First-principles data

Within r²SCAN+rVV10, Na2MgGeBr6 in R3 is found to have a me* (∥ ab) of 1.2 m₀ and a me*[001] of 0.56 m₀. Within r2SCAN meta-GGA, Rb4SnO4 in P-1 is found to have an effective electron mass at 5° to the a* axis of 0.42 m₀, an electron effective mass at 12° from the normal to the ab plane of 0.43 m₀ and a me* at 13° from b of 0.44 m₀. Within r²SCAN+U, CsRb2CrO4 in I-42m is found to have a me* (∥ ab) of 2.5 m₀ and a me*[001] of 4.2 m₀. BaRhF5 in P212121 was studied in r2SCAN meta-GGA, where its me*[001] equals 3.2 m₀, its effective mass of electrons along the crystallographic a axis equals 6.3 m₀ and its electron effective mass along b equals 12 m₀. C38H24Co2N6O10 in P-1 was studied in r²SCAN+rVV10, where its electron effective mass along an axis tilted 4 degrees from [111] equals 3.0 m₀, its electron effective mass along an axis tilted 12 degrees from [1−11] equals 12 m₀ and its electron mass 20° off the a-axis equals 32 m₀. Within r²SCAN+U, TiVO4 in C2221 is found to have a me*[001] of 0.41 m₀, an effective mass of electrons along the crystallographic a axis of 0.46 m₀ and an electron effective mass along b of 35 m₀. Within r²SCAN+U, NiPaIrO6 in P42nm is found to have a me* (∥ ab) of 4.2 m₀. Cu3I2Cl in Imm2 was studied in r²SCAN+rVV10, where its me*[001] equals 0.21 m₀, its electron effective mass along b equals 0.22 m₀ and its effective mass of electrons along the crystallographic a axis equals 0.23 m₀. Cs5Cu3I2Cl6 in Cmcm was studied in r²SCAN+rVV10, where its me*[001] equals 0.34 m₀, its electron effective mass along b equals 0.46 m₀ and its effective mass of electrons along the crystallographic a axis equals 0.46 m₀. Al19CrO30 in P1 was studied in r²SCAN+U, where its electron effective mass at 6° from the normal to the ac plane equals 8.5 m₀ and its electron mass 3° off the a-axis equals 29 m₀. Within r2SCAN meta-GGA, lanarkite-type dilead molybdate is found to have an electron effective mass at 7° from the normal to the ab plane of 0.69 m₀, an electron effective mass along b of 1.4 m₀ and an electron mass 7° off the a-axis of 1.8 m₀. Mg2TaNi3Bi3 in Cc was studied in r2SCAN meta-GGA, where its electron effective mass at 13° from the c axis equals 0.50 m₀, its effective electron mass at 13° to the a* axis equals 0.93 m₀ and its electron effective mass along b equals 0.98 m₀.